ScSbO₄ (P2/c) by r²SCAN -> density 5.48 g/cm³, cohesive energy 5.55 eV/atom
NaZn(CO₃)(OH) (Pc) by r²SCAN -> density 3.28 g/cm³, energy above competing phases -1 meV/atom, cohesive energy 4.59 eV/atom
Tl₃SbS₃ (R3m) by r2SCAN+rVV10 -> density 7.06 g/cm³, cohesive energy 3.10 eV/atom
CdI2-type TiTe₂ by r2SCAN+D4 -> density 6.06 g/cm³, energy above competing phases -35 meV/atom, states at Fermi level 0.41 per eV per atom [expt.: density 6.24 g/cm³]
Ca₃SrO₄ (C2/m) by r²SCAN -> density 3.86 g/cm³, energy above competing phases 24 meV/atom, cohesive energy 5.56 eV/atom
Sn₄Zr₃Ga₄O₂₀ (C2/m) by r²SCAN -> density 5.95 g/cm³, cohesive energy 5.61 eV/atom
BiBaKO₄ (I4mm) by r2SCAN+rVV10 -> density 6.30 g/cm³, energy above competing phases -22 meV/atom, cohesive energy 4.34 eV/atom
VMgLaO₅ (P2₁/c) by r²SCAN -> density 4.31 g/cm³, cohesive energy 6.18 eV/atom
Be₄P₆N₁₂Te (I4̄3m) by r²SCAN -> density 3.45 g/cm³, energy above competing phases 18 meV/atom, cohesive energy 4.99 eV/atom
La₂SrS₃F₂ (P4/nmm) by r²SCAN -> density 4.90 g/cm³, energy above competing phases 47 meV/atom, cohesive energy 5.70 eV/atom
Al₂Ba (Imma) by r²SCAN -> density 3.89 g/cm³, energy above competing phases 9 meV/atom, cohesive energy 3.36 eV/atom, states at Fermi level 0.11 per eV per atom
Sr2BiTaO6 (R3) by r²SCAN -> density 7.28 g/cm³